Simulation summary

Calculations on W at the Σ3 (112)[1-10] twin (coherent, symmetric tilt) in bcc Mo (on Mo sites, solute coverage 2.74 atoms/nm²) with LAK + Landauer transport (remark: the same calculation in r2SCAN missed its lab check on pure metals' clean boundaries; the solute hardly binds there; the solute's site lies off the boundary plane; may not be converged) yield a specific resistance added to the clean boundary's of 0.016 fΩ m², a specific resistance of 0.693 fΩ m², a mean electron reflection probability of 44.4 % and a Landauer conductance per area of 0.6410 ×10¹⁵ S/m².
With PBEsol + Landauer transport, we obtain for interstitial C at the asymmetric 22° grain boundary (10 -9 -1 7)/(5 -11 6 7) in hcp Ru (site ranked 9 of 101 from the most stable by a learned potential, 0.84 solute atoms per nm²) (remark: the same calculation in r2SCAN missed its lab check on pure metals' clean boundaries; it moved off that site as it relaxed) a specific resistance added to the clean boundary's of 0 fΩ m², a specific resistance of 0.667 fΩ m², a mean electron reflection probability (incident from the (10 -9 -1 7) grain) of 50.7 %, a mean electron reflection probability (incident from the (5 -11 6 7) grain) of 51.9 % and a Landauer conductance per area of 0.7691 ×10¹⁵ S/m².
Calculations on Mn at the Σ5 (310)[001] symmetric tilt grain boundary in fcc Cu (on Cu sites, solute coverage 4.95 atoms/nm²) with LDA + Landauer transport (remark: the same calculation in r2SCAN missed its lab check on pure metals' clean boundaries; the functionals differ widely on the added resistance; what a magnetic solute adds depends strongly on the functional; may not be converged) yield a specific resistance added to the clean boundary's of 0.11 fΩ m², a specific resistance of 0.258 fΩ m², a mean electron reflection probability of 22.8 % and a Landauer conductance per area of 0.8853 ×10¹⁵ S/m².